Relaxed structures from a DFT study of these cases:
- a 2-atom Zn cluster on bare β-Si3N4(0001)
- a single Zn adatom on bare β-Si3N4(0001)
- a 3-atom Zn cluster on bare β-Si3N4(0001)
- a 4-atom Zn cluster on bare β-Si3N4(0001)
- a 5-atom Zn cluster on bare β-Si3N4(0001)
- a 6-atom Zn cluster on bare β-Si3N4(0001)

They can include metastable forms and reference structures, such as a clean host or a free molecule. Learned potentials proposed many of the starting structures, and made any amorphous part.

A slab (H18N60Si45Zn3), relaxed in r2SCAN+rVV10 with the first 60 atoms held:
126
Lattice="13.1581 0 0 -6.5791 11.3953 0 0 0 25.8" pbc="T T F"
H 10.907 0.976 2
H 6.859 1.36 2
H 1.971 1.461 2
H 4.328 4.775 2
H 0.28 5.159 2
H 8.55 5.26 2
H -2.251 8.573 2
H 6.859 8.957 2
H 1.971 9.058 2
H 4.547 1.866 2.36
H -0.658 2.726 2.36
H 9.269 3.005 2.36
H -2.032 5.664 2.36
H 5.922 6.525 2.36
H 2.69 6.803 2.36
H 4.547 9.463 2.36
H -0.657 10.323 2.36
H -3.889 10.601 2.36
N 8.772 0 3.197
Si 10.487 0.212 3.197
Si 7.731 1.379 3.197
Si 1.52 2.207 3.197
N -0.204 2.392 3.197
N 4.609 2.426 3.197
N 8.752 2.779 3.197
N 2.193 3.798 3.197
Si 3.908 4.011 3.197
Si 1.152 5.177 3.197
Si 8.099 6.006 3.197
N -1.97 6.225 3.197
N 6.376 6.19 3.197
N 2.173 6.577 3.197
N -4.386 7.597 3.197
Si -2.672 7.809 3.197
Si 7.731 8.975 3.197
Si 1.52 9.804 3.197
N -0.204 9.989 3.197
N 4.609 10.023 3.197
N -4.406 10.375 3.197
N 4.386 0 4.649
N 10.985 1.02 4.649
N 1.97 1.372 4.649
N 6.782 1.406 4.649
Si 5.059 1.591 4.649
Si -1.152 2.42 4.649
Si 9.251 3.586 4.649
N -2.193 3.798 4.649
N 4.406 4.818 4.649
N 0.203 5.205 4.649
N 8.549 5.171 4.649
Si -1.52 5.39 4.649
Si 5.427 6.218 4.649
Si 2.672 7.384 4.649
N 4.386 7.597 4.649
N -2.173 8.617 4.649
N 1.97 8.969 4.649
N 6.782 9.003 4.649
Si 5.059 9.188 4.649
Si -1.152 10.017 4.649
Si -3.908 11.183 4.649
N 8.775 0.008 6.127
Si 10.505 0.196 6.103
Si 7.75 1.409 6.073
Si 1.495 2.2 6.103
N -0.226 2.381 6.104
N 4.658 2.415 6.116
N 8.737 2.826 6.116
N 2.198 3.792 6.127
Si 3.924 3.979 6.074
Si 1.164 5.193 6.072
Si 8.063 6.008 6.073
N -1.926 6.228 6.107
N 6.341 6.154 6.116
N 2.149 6.614 6.107
N 8.764 7.596 6.127
Si -2.664 7.791 6.072
Si 7.736 9 6.103
Si 1.5 9.808 6.071
N -0.223 9.949 6.107
N 4.63 10.009 6.104
N -4.404 10.401 6.104
N 0.228 5.114 7.541
N -2.264 8.641 7.541
N 2.036 9.036 7.541
N 4.427 0.004 7.568
N 10.953 1.024 7.565
N 1.99 1.397 7.565
N 6.834 1.35 7.554
Si 5.104 1.584 7.635
Si -1.196 2.46 7.568
Si 9.234 3.629 7.635
N 10.941 3.832 7.568
N 4.331 4.802 7.554
N 8.572 5.244 7.554
Si -1.501 5.403 7.63
Si 5.399 6.182 7.635
Si 2.65 7.395 7.63
N 4.369 7.559 7.568
N 6.794 8.974 7.565
Si 5.046 9.13 7.568
Si -1.15 9.993 7.63
Si -3.851 11.201 7.568
Si 7.979 1.467 8.8
Si 3.86 3.752 8.8
Si 1.388 5.22 8.775
Si 7.898 6.176 8.8
Si -2.752 7.583 8.775
Si 1.364 9.987 8.775
Si 10.549 0.136 9.016
Si 1.422 2.191 9.016
N 4.637 2.372 9.049
N -0.228 2.491 8.966
N 8.785 2.83 9.049
N -1.954 6.217 9.028
N 6.314 6.193 9.049
N 2.172 6.595 9.028
Si 7.765 9.068 9.017
N -0.219 9.979 9.028
N 4.535 9.953 8.966
N -4.308 10.347 8.966
N 8.788 0.017 9.274
N 2.199 3.777 9.274
N 8.75 7.603 9.274
Zn 1.499 0.119 10.283
Zn 12.306 1.238 10.283
Zn 5.932 10.038 10.283

A slab (H18N60Si45Zn3), relaxed in r2SCAN+rVV10 with the first 60 atoms held:
126
Lattice="13.1581 0 0 -6.5791 11.3953 0 0 0 25.8" pbc="T T F"
H 10.907 0.976 2
H 6.859 1.36 2
H 1.971 1.461 2
H 4.328 4.775 2
H 0.28 5.159 2
H 8.55 5.26 2
H -2.251 8.573 2
H 6.859 8.957 2
H 1.971 9.058 2
H 4.547 1.866 2.36
H -0.658 2.726 2.36
H 9.269 3.005 2.36
H -2.032 5.664 2.36
H 5.922 6.525 2.36
H 2.69 6.803 2.36
H 4.547 9.463 2.36
H -0.657 10.323 2.36
H -3.889 10.601 2.36
N 8.772 0 3.197
Si 10.487 0.212 3.197
Si 7.731 1.379 3.197
Si 1.52 2.207 3.197
N -0.204 2.392 3.197
N 4.609 2.426 3.197
N 8.752 2.779 3.197
N 2.193 3.798 3.197
Si 3.908 4.011 3.197
Si 1.152 5.177 3.197
Si 8.099 6.006 3.197
N -1.97 6.225 3.197
N 6.376 6.19 3.197
N 2.173 6.577 3.197
N -4.386 7.597 3.197
Si -2.672 7.809 3.197
Si 7.731 8.975 3.197
Si 1.52 9.804 3.197
N -0.204 9.989 3.197
N 4.609 10.023 3.197
N -4.406 10.375 3.197
N 4.386 0 4.649
N 10.985 1.02 4.649
N 1.97 1.372 4.649
N 6.782 1.406 4.649
Si 5.059 1.591 4.649
Si -1.152 2.42 4.649
Si 9.251 3.586 4.649
N -2.193 3.798 4.649
N 4.406 4.818 4.649
N 0.203 5.205 4.649
N 8.549 5.171 4.649
Si -1.52 5.39 4.649
Si 5.427 6.218 4.649
Si 2.672 7.384 4.649
N 4.386 7.597 4.649
N -2.173 8.617 4.649
N 1.97 8.969 4.649
N 6.782 9.003 4.649
Si 5.059 9.188 4.649
Si -1.152 10.017 4.649
Si -3.908 11.183 4.649
Si 10.476 0.191 6.044
N 8.755 0.003 6.112
Si 7.735 1.414 6.075
Si 1.514 2.209 6.107
N -0.221 2.354 6.104
N 4.659 2.416 6.115
N 8.742 2.817 6.115
N 2.209 3.805 6.095
Si 3.928 3.988 6.076
Si 1.177 5.189 6.066
Si 8.062 5.994 6.077
N -1.922 6.214 6.116
N 6.337 6.156 6.119
N 2.148 6.631 6.118
N 8.765 7.577 6.11
Si -2.673 7.777 6.067
Si 7.736 8.981 6.115
Si 1.481 9.808 6.069
N -0.24 9.948 6.124
N 4.638 10.022 6.113
N -4.423 10.399 6.107
N 10.83 1.086 7.489
N 6.788 1.317 7.544
N 2.07 1.459 7.539
N 4.312 4.849 7.549
N 0.246 5.071 7.531
N 8.611 5.205 7.54
N -2.287 8.629 7.54
Si 5.043 1.578 7.644
Si -1.142 2.398 7.605
Si 9.276 3.593 7.637
N -2.159 3.788 7.635
Si -1.468 5.378 7.635
Si 2.649 7.414 7.644
N 6.8 8.893 7.562
N 2.05 9.073 7.555
Si 5.104 9.168 7.601
Si -1.199 9.983 7.637
Si -3.94 11.22 7.593
N -2.217 11.373 7.643
Si 5.41 6.215 7.65
N 4.367 7.618 7.65
Si 10.348 0.052 8.721
Si 7.905 1.465 8.797
Si 3.837 3.79 8.791
Si 1.387 5.265 8.77
Si 7.947 6.144 8.788
Si -2.699 7.527 8.761
Si 1.28 9.925 8.794
Zn 13.102 -0.001 9.002
N -0.185 1.992 8.95
N 4.652 2.428 9.038
N 8.795 2.772 9.036
N -1.838 6.207 9.04
N 6.363 6.167 9.03
N 2.099 6.676 9.039
N 4.835 10.231 8.964
N -4.721 10.503 8.959
Si 1.533 2.138 9.123
N -0.291 9.936 9.058
N 2.176 3.832 9.239
N -4.332 7.549 9.216
Si 7.66 8.941 9.15
N 2.143 11.371 9.26
Zn 1.943 0.49 10.757
Zn 7.309 9.872 11.337

A slab (H18N60Si45Zn3), relaxed in PBEsol with the first 60 atoms held:
126
Lattice="13.1581 0 0 -6.5791 11.3953 0 0 0 25.8" pbc="T T F"
H 10.907 0.976 2
H 6.859 1.36 2
H 1.971 1.461 2
H 4.328 4.775 2
H 0.28 5.159 2
H 8.55 5.26 2
H -2.251 8.573 2
H 6.859 8.957 2
H 1.971 9.058 2
H 4.547 1.866 2.36
H -0.658 2.726 2.36
H 9.269 3.005 2.36
H -2.032 5.664 2.36
H 5.922 6.525 2.36
H 2.69 6.803 2.36
H 4.547 9.463 2.36
H -0.657 10.323 2.36
H -3.889 10.601 2.36
N 8.772 0 3.197
Si 10.487 0.212 3.197
Si 7.731 1.379 3.197
Si 1.52 2.207 3.197
N -0.204 2.392 3.197
N 4.609 2.426 3.197
N 8.752 2.779 3.197
N 2.193 3.798 3.197
Si 3.908 4.011 3.197
Si 1.152 5.177 3.197
Si 8.099 6.006 3.197
N -1.97 6.225 3.197
N 6.376 6.19 3.197
N 2.173 6.577 3.197
N -4.386 7.597 3.197
Si -2.672 7.809 3.197
Si 7.731 8.975 3.197
Si 1.52 9.804 3.197
N -0.204 9.989 3.197
N 4.609 10.023 3.197
N -4.406 10.375 3.197
N 4.386 0 4.649
N 10.985 1.02 4.649
N 1.97 1.372 4.649
N 6.782 1.406 4.649
Si 5.059 1.591 4.649
Si -1.152 2.42 4.649
Si 9.251 3.586 4.649
N -2.193 3.798 4.649
N 4.406 4.818 4.649
N 0.203 5.205 4.649
N 8.549 5.171 4.649
Si -1.52 5.39 4.649
Si 5.427 6.218 4.649
Si 2.672 7.384 4.649
N 4.386 7.597 4.649
N -2.173 8.617 4.649
N 1.97 8.969 4.649
N 6.782 9.003 4.649
Si 5.059 9.188 4.649
Si -1.152 10.017 4.649
Si -3.908 11.183 4.649
N 8.774 0.008 6.141
Si 10.506 0.203 6.112
Si 7.746 1.407 6.082
Si 1.501 2.195 6.112
N -0.223 2.379 6.11
N 4.658 2.416 6.122
N 8.736 2.826 6.122
N 2.199 3.792 6.141
Si 3.925 3.983 6.082
Si 1.16 5.19 6.079
Si 8.066 6.005 6.082
N -1.925 6.23 6.112
N 6.342 6.153 6.122
N 2.146 6.613 6.112
N 8.764 7.595 6.141
Si -2.665 7.796 6.079
Si 7.729 8.998 6.112
Si 1.504 9.806 6.079
N -0.221 9.947 6.112
N 4.63 10.012 6.11
N -4.407 10.399 6.11
N 0.22 5.108 7.549
N -2.266 8.651 7.549
N 2.046 9.032 7.549
N 4.429 0.003 7.579
N 10.952 1.034 7.576
N 6.827 1.348 7.564
N 1.999 1.394 7.576
Si 5.095 1.59 7.647
Si -1.187 2.466 7.581
Si 9.233 3.618 7.647
N 10.941 3.834 7.579
N 4.333 4.808 7.564
N 8.577 5.239 7.564
Si -1.509 5.411 7.641
Si 5.408 6.187 7.647
Si 2.648 7.383 7.641
N 4.367 7.558 7.578
N 6.787 8.967 7.576
Si 5.037 9.135 7.581
Si -1.139 9.997 7.641
Si -3.851 11.19 7.581
Si 7.979 1.463 8.812
Si 3.857 3.754 8.812
Si 1.388 5.212 8.784
Si 7.901 6.179 8.812
Si -2.76 7.587 8.784
Si 1.371 9.992 8.784
Si 10.551 0.153 9.038
Si 1.436 2.182 9.038
N -0.222 2.495 8.99
Si 7.75 9.061 9.038
N 4.529 9.956 8.99
N -4.308 10.34 8.99
N 4.632 2.365 9.076
N 8.793 2.829 9.076
N -1.957 6.216 9.053
N 6.311 6.201 9.076
N 2.175 6.593 9.053
N -0.218 9.982 9.053
N 8.79 0.018 9.31
N 2.2 3.775 9.311
N 8.748 7.603 9.311
Zn 1.49 0.115 10.296
Zn 12.314 1.233 10.295
Zn 5.934 10.049 10.296

A slab (H18N60Si45Zn3), relaxed in rev-vdW-DF2 with the first 60 atoms held:
126
Lattice="13.1581 0 0 -6.5791 11.3953 0 0 0 25.8" pbc="T T F"
H 10.907 0.976 2
H 6.859 1.36 2
H 1.971 1.461 2
H 4.328 4.775 2
H 0.28 5.159 2
H 8.55 5.26 2
H -2.251 8.573 2
H 6.859 8.957 2
H 1.971 9.058 2
H 4.547 1.866 2.36
H -0.658 2.726 2.36
H 9.269 3.005 2.36
H -2.032 5.664 2.36
H 5.922 6.525 2.36
H 2.69 6.803 2.36
H 4.547 9.463 2.36
H -0.657 10.323 2.36
H -3.889 10.601 2.36
N 8.772 0 3.197
Si 10.487 0.212 3.197
Si 7.731 1.379 3.197
Si 1.52 2.207 3.197
N -0.204 2.392 3.197
N 4.609 2.426 3.197
N 8.752 2.779 3.197
N 2.193 3.798 3.197
Si 3.908 4.011 3.197
Si 1.152 5.177 3.197
Si 8.099 6.006 3.197
N -1.97 6.225 3.197
N 6.376 6.19 3.197
N 2.173 6.577 3.197
N -4.386 7.597 3.197
Si -2.672 7.809 3.197
Si 7.731 8.975 3.197
Si 1.52 9.804 3.197
N -0.204 9.989 3.197
N 4.609 10.023 3.197
N -4.406 10.375 3.197
N 4.386 0 4.649
N 10.985 1.02 4.649
N 1.97 1.372 4.649
N 6.782 1.406 4.649
Si 5.059 1.591 4.649
Si -1.152 2.42 4.649
Si 9.251 3.586 4.649
N -2.193 3.798 4.649
N 4.406 4.818 4.649
N 0.203 5.205 4.649
N 8.549 5.171 4.649
Si -1.52 5.39 4.649
Si 5.427 6.218 4.649
Si 2.672 7.384 4.649
N 4.386 7.597 4.649
N -2.173 8.617 4.649
N 1.97 8.969 4.649
N 6.782 9.003 4.649
Si 5.059 9.188 4.649
Si -1.152 10.017 4.649
Si -3.908 11.183 4.649
N 8.775 0.008 6.142
Si 10.508 0.202 6.117
Si 7.746 1.408 6.087
Si 1.499 2.194 6.117
N -0.226 2.377 6.117
N 4.658 2.415 6.127
N 8.737 2.827 6.127
N 2.198 3.792 6.141
Si 3.925 3.983 6.087
Si 1.161 5.192 6.085
Si 8.066 6.004 6.087
N -1.924 6.227 6.12
N 6.341 6.154 6.127
N 2.149 6.616 6.12
N 8.763 7.596 6.141
Si -2.664 7.794 6.085
Si 7.729 9 6.117
Si 1.502 9.805 6.085
N -0.225 9.949 6.12
N 4.633 10.011 6.117
N -4.407 10.403 6.117
N 4.424 0.003 7.589
N 10.952 1.025 7.59
N 1.991 1.398 7.59
N 6.829 1.351 7.575
Si -1.185 2.457 7.595
N 10.943 3.83 7.589
N 4.334 4.806 7.575
N 0.228 5.113 7.562
N 8.574 5.239 7.575
N 4.37 7.562 7.589
N -2.266 8.641 7.562
N 2.037 9.037 7.562
N 6.794 8.973 7.59
Si 5.044 9.14 7.595
Si -3.859 11.193 7.595
Si 5.098 1.589 7.656
Si 9.233 3.62 7.656
Si -1.502 5.406 7.651
Si 5.406 6.186 7.656
Si 2.648 7.392 7.651
Si -1.147 9.992 7.651
Si 7.96 1.469 8.845
Si 3.871 3.767 8.846
Si 1.376 5.228 8.82
Si 7.906 6.16 8.846
Si -2.74 7.589 8.82
Si 1.363 9.974 8.82
N -0.225 2.49 9.011
N 4.535 9.956 9.011
N -4.311 10.345 9.011
Si 10.544 0.145 9.055
Si 1.433 2.191 9.055
N 4.635 2.366 9.091
N 8.792 2.831 9.091
N -1.949 6.206 9.072
N 6.31 6.199 9.091
N 2.179 6.605 9.072
Si 7.76 9.059 9.055
N -0.231 9.98 9.072
N 8.779 0.015 9.322
N 2.202 3.784 9.322
N 8.755 7.596 9.322
Zn 1.548 0.148 10.366
Zn 12.255 1.268 10.366
Zn 5.932 9.98 10.367

A slab (H18N60Si45Zn3), relaxed in PBEsol with the first 60 atoms held:
126
Lattice="13.1581 0 0 -6.5791 11.3953 0 0 0 25.8" pbc="T T F"
H 10.907 0.976 2
H 6.859 1.36 2
H 1.971 1.461 2
H 4.328 4.775 2
H 0.28 5.159 2
H 8.55 5.26 2
H -2.251 8.573 2
H 6.859 8.957 2
H 1.971 9.058 2
H 4.547 1.866 2.36
H -0.658 2.726 2.36
H 9.269 3.005 2.36
H -2.032 5.664 2.36
H 5.922 6.525 2.36
H 2.69 6.803 2.36
H 4.547 9.463 2.36
H -0.657 10.323 2.36
H -3.889 10.601 2.36
N 8.772 0 3.197
Si 10.487 0.212 3.197
Si 7.731 1.379 3.197
Si 1.52 2.207 3.197
N -0.204 2.392 3.197
N 4.609 2.426 3.197
N 8.752 2.779 3.197
N 2.193 3.798 3.197
Si 3.908 4.011 3.197
Si 1.152 5.177 3.197
Si 8.099 6.006 3.197
N -1.97 6.225 3.197
N 6.376 6.19 3.197
N 2.173 6.577 3.197
N -4.386 7.597 3.197
Si -2.672 7.809 3.197
Si 7.731 8.975 3.197
Si 1.52 9.804 3.197
N -0.204 9.989 3.197
N 4.609 10.023 3.197
N -4.406 10.375 3.197
N 4.386 0 4.649
N 10.985 1.02 4.649
N 1.97 1.372 4.649
N 6.782 1.406 4.649
Si 5.059 1.591 4.649
Si -1.152 2.42 4.649
Si 9.251 3.586 4.649
N -2.193 3.798 4.649
N 4.406 4.818 4.649
N 0.203 5.205 4.649
N 8.549 5.171 4.649
Si -1.52 5.39 4.649
Si 5.427 6.218 4.649
Si 2.672 7.384 4.649
N 4.386 7.597 4.649
N -2.173 8.617 4.649
N 1.97 8.969 4.649
N 6.782 9.003 4.649
Si 5.059 9.188 4.649
Si -1.152 10.017 4.649
Si -3.908 11.183 4.649
N 8.753 0.005 6.127
Si 10.476 0.196 6.053
Si 7.729 1.414 6.085
Si 1.52 2.207 6.114
N -0.218 2.353 6.109
N 4.661 2.418 6.122
N 8.739 2.818 6.122
N 2.211 3.805 6.106
Si 3.931 3.993 6.085
Si 1.174 5.187 6.073
Si 8.065 5.99 6.086
N -1.922 6.215 6.123
N 6.337 6.153 6.126
N 2.145 6.632 6.124
N 8.764 7.575 6.121
Si -2.674 7.781 6.074
Si 7.73 8.978 6.123
Si 1.485 9.807 6.077
N -0.239 9.947 6.13
N 4.638 10.024 6.118
N -4.427 10.399 6.113
N 10.826 1.1 7.496
N 0.24 5.06 7.539
N -2.291 8.637 7.547
N 6.777 1.311 7.555
N 2.083 1.462 7.552
Si -1.131 2.401 7.617
Si 9.277 3.58 7.649
N -2.158 3.788 7.648
N 4.311 4.859 7.561
N 8.618 5.2 7.553
Si -1.476 5.383 7.646
N 6.795 8.882 7.571
N 2.063 9.073 7.564
Si 5.097 9.174 7.61
Si -1.192 9.985 7.647
Si -3.946 11.21 7.608
Si 5.029 1.58 7.656
Si 5.419 6.224 7.662
Si 2.647 7.406 7.654
N 4.364 7.619 7.661
N -2.221 11.37 7.658
Si 10.346 0.058 8.732
Si 7.903 1.455 8.81
Si 3.827 3.79 8.801
Si 1.385 5.265 8.779
Si 7.953 6.154 8.799
Si -2.701 7.526 8.77
Si 1.28 9.921 8.807
Zn 13.093 0 9.033
N -0.183 1.981 8.972
N 4.844 10.233 8.986
N -4.74 10.505 8.985
Si 1.545 2.127 9.14
N 4.643 2.422 9.067
N 8.806 2.762 9.062
N -1.833 6.204 9.067
N 6.362 6.187 9.058
N 2.095 6.684 9.067
N -0.298 9.933 9.086
Si 7.632 8.934 9.173
N 2.169 3.831 9.272
N -4.332 7.558 9.251
N 2.142 11.365 9.297
Zn 1.933 0.48 10.773
Zn 7.279 9.88 11.36

A slab (H18N60Si45Zn3), relaxed in rev-vdW-DF2 with the first 60 atoms held:
126
Lattice="13.1581 0 0 -6.5791 11.3953 0 0 0 25.8" pbc="T T F"
H 10.907 0.976 2
H 6.859 1.36 2
H 1.971 1.461 2
H 4.328 4.775 2
H 0.28 5.159 2
H 8.55 5.26 2
H -2.251 8.573 2
H 6.859 8.957 2
H 1.971 9.058 2
H 4.547 1.866 2.36
H -0.658 2.726 2.36
H 9.269 3.005 2.36
H -2.032 5.664 2.36
H 5.922 6.525 2.36
H 2.69 6.803 2.36
H 4.547 9.463 2.36
H -0.657 10.323 2.36
H -3.889 10.601 2.36
N 8.772 0 3.197
Si 10.487 0.212 3.197
Si 7.731 1.379 3.197
Si 1.52 2.207 3.197
N -0.204 2.392 3.197
N 4.609 2.426 3.197
N 8.752 2.779 3.197
N 2.193 3.798 3.197
Si 3.908 4.011 3.197
Si 1.152 5.177 3.197
Si 8.099 6.006 3.197
N -1.97 6.225 3.197
N 6.376 6.19 3.197
N 2.173 6.577 3.197
N -4.386 7.597 3.197
Si -2.672 7.809 3.197
Si 7.731 8.975 3.197
Si 1.52 9.804 3.197
N -0.204 9.989 3.197
N 4.609 10.023 3.197
N -4.406 10.375 3.197
N 4.386 0 4.649
N 10.985 1.02 4.649
N 1.97 1.372 4.649
N 6.782 1.406 4.649
Si 5.059 1.591 4.649
Si -1.152 2.42 4.649
Si 9.251 3.586 4.649
N -2.193 3.798 4.649
N 4.406 4.818 4.649
N 0.203 5.205 4.649
N 8.549 5.171 4.649
Si -1.52 5.39 4.649
Si 5.427 6.218 4.649
Si 2.672 7.384 4.649
N 4.386 7.597 4.649
N -2.173 8.617 4.649
N 1.97 8.969 4.649
N 6.782 9.003 4.649
Si 5.059 9.188 4.649
Si -1.152 10.017 4.649
Si -3.908 11.183 4.649
N 8.755 0.005 6.127
Si 10.479 0.196 6.06
Si 7.729 1.415 6.09
Si 1.519 2.204 6.12
N -0.221 2.35 6.117
N 4.661 2.417 6.128
N 8.741 2.819 6.127
N 2.21 3.804 6.107
Si 3.931 3.992 6.09
Si 1.174 5.188 6.078
Si 8.065 5.99 6.092
N -1.919 6.214 6.129
N 6.336 6.154 6.131
N 2.146 6.633 6.131
N 8.763 7.576 6.123
Si -2.673 7.781 6.08
Si 7.729 8.98 6.131
Si 1.484 9.806 6.083
N -0.241 9.947 6.136
N 4.64 10.023 6.124
N -4.427 10.402 6.118
N 10.829 1.093 7.512
N 6.782 1.318 7.566
N 2.078 1.463 7.566
Si -1.133 2.4 7.63
N 4.314 4.853 7.571
N 0.247 5.065 7.553
N 8.612 5.202 7.564
N -2.291 8.63 7.561
N 6.798 8.886 7.588
N 2.052 9.075 7.576
Si 5.099 9.173 7.62
Si -3.945 11.211 7.617
Si 5.036 1.581 7.665
Si 9.275 3.585 7.658
N -2.159 3.79 7.656
Si -1.469 5.384 7.656
Si 5.417 6.219 7.671
Si 2.644 7.412 7.665
N 4.364 7.617 7.668
Si -1.195 9.982 7.658
N -2.219 11.372 7.664
Si 10.344 0.063 8.762
Si 7.886 1.464 8.845
Si 3.845 3.803 8.835
Si 1.374 5.275 8.814
Si 7.953 6.135 8.832
Si -2.689 7.533 8.805
Si 1.28 9.905 8.843
N -0.183 1.996 8.994
N 4.828 10.224 9.003
N -4.723 10.502 8.998
Zn 6.521 11.391 9.046
N 4.647 2.42 9.082
N 8.809 2.763 9.077
N -1.825 6.201 9.084
N 6.358 6.179 9.074
N 2.098 6.692 9.084
N -0.304 9.935 9.103
Si 1.545 2.137 9.161
Si 7.642 8.939 9.202
N 2.177 3.84 9.288
N -4.328 7.548 9.267
N 2.134 11.367 9.312
Zn 2.012 0.507 10.829
Zn 7.379 9.855 11.464

A slab (H18N60Si45Zn4), relaxed in r2SCAN+rVV10 with the first 60 atoms held:
127
Lattice="13.1581 0 0 -6.5791 11.3953 0 0 0 25.8" pbc="T T F"
H 10.907 0.976 2
H 6.859 1.36 2
H 1.971 1.461 2
H 4.328 4.775 2
H 0.28 5.159 2
H 8.55 5.26 2
H -2.251 8.573 2
H 6.859 8.957 2
H 1.971 9.058 2
H 4.547 1.866 2.36
H -0.658 2.726 2.36
H 9.269 3.005 2.36
H -2.032 5.664 2.36
H 5.922 6.525 2.36
H 2.69 6.803 2.36
H 4.547 9.463 2.36
H -0.657 10.323 2.36
H -3.889 10.601 2.36
N 8.772 0 3.197
Si 10.487 0.212 3.197
Si 7.731 1.379 3.197
Si 1.52 2.207 3.197
N -0.204 2.392 3.197
N 4.609 2.426 3.197
N 8.752 2.779 3.197
N 2.193 3.798 3.197
Si 3.908 4.011 3.197
Si 1.152 5.177 3.197
Si 8.099 6.006 3.197
N -1.97 6.225 3.197
N 6.376 6.19 3.197
N 2.173 6.577 3.197
N -4.386 7.597 3.197
Si -2.672 7.809 3.197
Si 7.731 8.975 3.197
Si 1.52 9.804 3.197
N -0.204 9.989 3.197
N 4.609 10.023 3.197
N -4.406 10.375 3.197
N 4.386 0 4.649
N 10.985 1.02 4.649
N 1.97 1.372 4.649
N 6.782 1.406 4.649
Si 5.059 1.591 4.649
Si -1.152 2.42 4.649
Si 9.251 3.586 4.649
N -2.193 3.798 4.649
N 4.406 4.818 4.649
N 0.203 5.205 4.649
N 8.549 5.171 4.649
Si -1.52 5.39 4.649
Si 5.427 6.218 4.649
Si 2.672 7.384 4.649
N 4.386 7.597 4.649
N -2.173 8.617 4.649
N 1.97 8.969 4.649
N 6.782 9.003 4.649
Si 5.059 9.188 4.649
Si -1.152 10.017 4.649
Si -3.908 11.183 4.649
Si 10.494 0.17 6.062
Si 7.752 1.397 6.074
Si 1.498 2.213 6.06
N -0.231 2.362 6.112
N 4.649 2.421 6.112
N 8.758 2.821 6.124
N 2.185 3.794 6.12
Si 3.916 3.987 6.069
Si 1.163 5.206 6.095
Si 8.075 6.014 6.07
N 6.348 6.148 6.113
N -1.957 6.221 6.101
N 2.168 6.605 6.115
N 8.766 7.603 6.111
Si -2.665 7.814 6.108
Si 7.742 8.997 6.071
Si 1.496 9.791 6.114
N -0.225 9.979 6.106
N 4.652 10.008 6.112
N -4.423 10.414 6.107
N 2.198 11.394 6.117
N 10.916 1.014 7.534
N 6.822 1.342 7.545
N 1.986 1.411 7.527
N 4.301 4.835 7.538
N 0.216 5.159 7.545
N 8.626 5.252 7.544
N 6.808 8.922 7.535
N 4.377 0.018 7.587
Si 5.091 1.587 7.635
Si -1.188 2.368 7.576
Si -1.519 5.431 7.584
Si 5.408 6.192 7.637
Si 2.672 7.411 7.615
N 4.389 7.587 7.61
N -2.239 8.638 7.551
N 2.005 9.017 7.561
Si 5.081 9.17 7.636
Si -1.167 10.029 7.599
Si -3.907 11.184 7.626
Si 9.226 3.619 7.655
N -2.17 3.799 7.703
Si 7.985 1.44 8.779
Si 1.397 2.336 8.783
Si 3.86 3.772 8.774
Si 7.909 6.194 8.769
Si -5.224 9.062 8.794
Si 3.858 11.353 8.787
N -0.231 2.338 9.025
N 4.635 2.396 9.038
Si 1.162 5.232 9.021
N 6.33 6.117 9.034
N -1.951 6.257 9.016
N 2.16 6.565 9.03
N -0.195 10.042 8.998
N 4.687 10.007 9.038
N -4.439 10.442 9.035
N 8.752 2.829 9.054
Si -2.644 7.833 9.086
Si 1.485 9.756 9.104
N 2.195 3.768 9.248
N 8.801 0.02 9.259
N 8.73 7.613 9.252
Zn -0.831 4.007 9.896
Zn -1.058 8.947 10.341
Zn 1.479 7.862 10.405
Zn -0.558 6.484 10.483
